Calculations on layered hexagonal (held flat) AlN with Lu on 16.7% of the cation sites (clamped to the wurtzite phase's (0001) plane at -3% biaxial strain, one quasi-random Al40Lu8N48 cell) with DFT-LDA (remark: not checked against measurements) yield an energy referenced to the wurtzite film of 596.0 meV per formula unit.
Calculations on AlN:Mg,Ta (16.7 and 8.33 cat%, respectively), layered hexagonal structure with the layers fixed flat (pinned to the wurtzite polymorph's (0001) surface mesh, biaxial in-plane strain of 0%, cation disorder from a single Al36Mg8Ta4N48 SQS) with r²SCAN+rVV10 (remark: not checked against measurements) yield an energy referenced to the wurtzite film of 317.0 meV per formula unit.
With DFT-LDA, we obtain for Mg-doped layered hexagonal ZnO (33.3% of cation sites, layers held flat) (pinned to the wurtzite polymorph's (0001) surface mesh, biaxial in-plane strain of -3%, cation disorder from a single Zn32Mg16O48 SQS) (remark: not checked against measurements) an energy referenced to the wurtzite film of 356.4 meV per formula unit.
Calculations on AlN:Zn,Si (8.33 and 8.33 cat%, respectively), layered hexagonal structure with the layers fixed flat (pinned to the wurtzite polymorph's (0001) surface mesh, biaxial in-plane strain of -1%, cation disorder from a single Al40Zn4Si4N48 SQS) with DFT-LDA (remark: not checked against measurements) yield an energy referenced to the wurtzite film of 503.3 meV per formula unit.
Calculations on AlN:Mg,Ta (25 and 12.5 cat%, respectively), layered hexagonal structure with the layers fixed flat (pinned to the wurtzite polymorph's (0001) surface mesh, biaxial in-plane strain of -1%, cation disorder from a single Al30Mg12Ta6N48 SQS) with r²SCAN+rVV10 (remark: not checked against measurements) yield an energy referenced to the wurtzite film of 296.4 meV per formula unit.
Calculations on Gd-doped layered hexagonal AlN (8.33% of cation sites, layers held flat) (pinned to the wurtzite polymorph's (0001) surface mesh, biaxial in-plane strain of +2%, cation disorder from a single Al44Gd4N48 SQS) with r²SCAN+rVV10 (remark: not checked against measurements) yield an energy referenced to the wurtzite film of 288.1 meV per formula unit.
Calculations on Mg-doped layered hexagonal ZnO (16.7% of cation sites, layers held flat) (pinned to the wurtzite polymorph's (0001) surface mesh, biaxial in-plane strain of 0%, cation disorder from a single Zn40Mg8O48 SQS) with GGA-PBEsol (remark: not checked against measurements) yield an energy referenced to the wurtzite film of 221.4 meV per formula unit.
With r²SCAN+rVV10, we obtain for layered hexagonal GaN, held flat (on a wurtzite-phase (0001) template at +2% epitaxial strain) (remark: not checked against measurements) an energy referenced to the wurtzite film of 486.6 meV per formula unit.
Calculations on La-doped layered hexagonal Al0.75Sc0.25N (8.33% of cation sites, layers held flat) (pinned to the wurtzite polymorph's (0001) surface mesh, biaxial in-plane strain of -2%, cation disorder from a single Al32Sc12La4N48 SQS) with r²SCAN+rVV10 (remark: not checked against measurements) yield an energy referenced to the wurtzite film of 474.7 meV per formula unit.
Calculations on B-doped layered hexagonal Al0.75Sc0.25N (8.33% of cation sites, layers held flat) (pinned to the wurtzite polymorph's (0001) surface mesh, biaxial in-plane strain of -2%, cation disorder from a single Al32Sc12B4N48 SQS) with r²SCAN+rVV10 (remark: not checked against measurements) yield an energy referenced to the wurtzite film of 293.7 meV per formula unit.
With DFT-LDA, we obtain for Sc-doped layered hexagonal GaN (41.7% of cation sites, layers held flat) (pinned to the wurtzite polymorph's (0001) surface mesh, biaxial in-plane strain of 0%, cation disorder from a single Ga28Sc20N48 SQS) (remark: not checked against measurements) an energy referenced to the wurtzite film of 242.1 meV per formula unit.
Calculations on AlN:Mg,Ti (8.33 and 8.33 cat%, respectively), layered hexagonal structure with the layers fixed flat (pinned to the wurtzite polymorph's (0001) surface mesh, biaxial in-plane strain of -3%, cation disorder from a single Al40Mg4Ti4N48 SQS) with r²SCAN (remark: not checked against measurements) yield an energy referenced to the wurtzite film of 568.2 meV per formula unit.
With DFT-LDA, we obtain for layered hexagonal (held flat) AlN (clamped to the wurtzite phase's (0001) plane at +3% biaxial strain) (remark: not checked against measurements) an energy referenced to the wurtzite film of 182.8 meV per formula unit.
With r²SCAN, we obtain for Ga-doped layered hexagonal Al0.75Sc0.25N (16.7% of cation sites, layers held flat) (pinned to the wurtzite polymorph's (0001) surface mesh, biaxial in-plane strain of +3%, cation disorder from a single Al28Sc12Ga8N48 SQS) (remark: not checked against measurements) an energy referenced to the wurtzite film of 162.4 meV per formula unit.
With HSE06 on r²SCAN+rVV10 geometries, we obtain for B-doped layered hexagonal AlN (16.7% of cation sites, layers held flat) (pinned to the wurtzite polymorph's (0001) surface mesh, biaxial in-plane strain of -3%, cation disorder from a single Al40B8N48 SQS) (remark: not checked against measurements) an energy referenced to the wurtzite film of 464.0 meV per formula unit.
Calculations on Sc-doped layered hexagonal GaN (25% of cation sites, layers held flat) (pinned to the wurtzite polymorph's (0001) surface mesh, biaxial in-plane strain of +1%, cation disorder from a single Ga36Sc12N48 SQS) with DFT-LDA (remark: not checked against measurements) yield an energy referenced to the wurtzite film of 320.5 meV per formula unit.
Calculations on Y-doped layered hexagonal GaN (8.33% of cation sites, layers held flat) (pinned to the wurtzite polymorph's (0001) surface mesh, biaxial in-plane strain of 0%, cation disorder from a single Ga44Y4N48 SQS) with HSE06 on r²SCAN+rVV10 geometries (remark: not checked against measurements) yield an energy referenced to the wurtzite film of 505.6 meV per formula unit.
With HSE06 on r²SCAN+rVV10 geometries, we obtain for Lu-doped layered hexagonal AlN (8.33% of cation sites, layers held flat) (pinned to the wurtzite polymorph's (0001) surface mesh, biaxial in-plane strain of +2%, cation disorder from a single Al44Lu4N48 SQS) (remark: not checked against measurements) an energy referenced to the wurtzite film of 263.3 meV per formula unit.
With GGA-PBEsol, we obtain for layered hexagonal (held flat) Al0.67Sc0.33N with B on 8.33% of the cation sites (clamped to the wurtzite phase's (0001) plane at +2% biaxial strain, one quasi-random Al28Sc16B4N48 cell) (remark: not checked against measurements) an energy referenced to the wurtzite film of 105.4 meV per formula unit.
With r²SCAN+rVV10, we obtain for layered hexagonal (held flat) AlN with Gd on 33.3% of the cation sites (clamped to the wurtzite phase's (0001) plane at -1% biaxial strain, one quasi-random Al32Gd16N48 cell) (remark: not checked against measurements) an energy referenced to the wurtzite film of 425.5 meV per formula unit.
With DFT-LDA, we obtain for layered hexagonal (held flat) Al0.75Sc0.25N with Y on 16.7% of the cation sites (clamped to the wurtzite phase's (0001) plane at +1% biaxial strain, one quasi-random Al28Sc12Y8N48 cell) (remark: not checked against measurements) an energy referenced to the wurtzite film of 138.2 meV per formula unit.
Calculations on Sc-doped layered hexagonal GaN (50% of cation sites, layers held flat) (pinned to the wurtzite polymorph's (0001) surface mesh, biaxial in-plane strain of -2%, cation disorder from a single Ga24Sc24N48 SQS) with DFT-LDA (remark: not checked against measurements) yield an energy referenced to the wurtzite film of 264.8 meV per formula unit.
Calculations on La-doped layered hexagonal GaN (8.33% of cation sites, layers held flat) (pinned to the wurtzite polymorph's (0001) surface mesh, biaxial in-plane strain of -1%, cation disorder from a single Ga44La4N48 SQS) with DFT-LDA (remark: not checked against measurements) yield an energy referenced to the wurtzite film of 535.8 meV per formula unit.
Calculations on In-doped layered hexagonal GaN (33.3% of cation sites, layers held flat) (pinned to the wurtzite polymorph's (0001) surface mesh, biaxial in-plane strain of -3%, cation disorder from a single Ga32In16N48 SQS) with HSE06 on r²SCAN+rVV10 geometries (remark: not checked against measurements) yield an energy referenced to the wurtzite film of 602.6 meV per formula unit.
Calculations on layered hexagonal (held flat) AlN with Lu on 33.3% of the cation sites (clamped to the wurtzite phase's (0001) plane at -2% biaxial strain, one quasi-random Al32Lu16N48 cell) with HSE06 on r²SCAN+rVV10 geometries (remark: not checked against measurements) yield an energy referenced to the wurtzite film of 466.9 meV per formula unit.
With GGA-PBEsol, we obtain for layered hexagonal (held flat) GaN with B on 16.7% of the cation sites (clamped to the wurtzite phase's (0001) plane at +2% biaxial strain, one quasi-random Ga40B8N48 cell) (remark: not checked against measurements) an energy referenced to the wurtzite film of 377.3 meV per formula unit.
Calculations on layered hexagonal (held flat) AlN with Sc on 33.3% of the cation sites (clamped to the wurtzite phase's (0001) plane at +3% biaxial strain, one quasi-random Al32Sc16N48 cell) with HSE06 on r²SCAN+rVV10 geometries (remark: not checked against measurements) yield an energy referenced to the wurtzite film of 65.5 meV per formula unit.
With HSE06 on r²SCAN+rVV10 geometries, we obtain for Sc-doped layered hexagonal AlN (50% of cation sites, layers held flat) (pinned to the wurtzite polymorph's (0001) surface mesh, biaxial in-plane strain of 0%, cation disorder from a single Al24Sc24N48 SQS) (remark: not checked against measurements) an energy referenced to the wurtzite film of 77.1 meV per formula unit.
With r²SCAN+rVV10, we obtain for layered hexagonal (held flat) AlN with Sc on 8.33% of the cation sites (clamped to the wurtzite phase's (0001) plane at +3% biaxial strain, one quasi-random Al44Sc4N48 cell) (remark: not checked against measurements) an energy referenced to the wurtzite film of 168.9 meV per formula unit.
With HSE06 on r²SCAN+rVV10 geometries, we obtain for layered hexagonal (held flat) AlN with B on 4.17% of the cation sites (clamped to the wurtzite phase's (0001) plane at -3% biaxial strain, one quasi-random Al46B2N48 cell) (remark: not checked against measurements) an energy referenced to the wurtzite film of 649.0 meV per formula unit.
With r²SCAN+rVV10, we obtain for layered hexagonal (held flat) GaN with Gd on 8.33% of the cation sites (clamped to the wurtzite phase's (0001) plane at +2% biaxial strain, one quasi-random Ga44Gd4N48 cell) (remark: not checked against measurements) an energy referenced to the wurtzite film of 423.2 meV per formula unit.
With r²SCAN, we obtain for layered hexagonal (held flat) ZnO (clamped to the wurtzite phase's (0001) plane at -2% biaxial strain) (remark: not checked against measurements) an energy referenced to the wurtzite film of 372.6 meV per formula unit.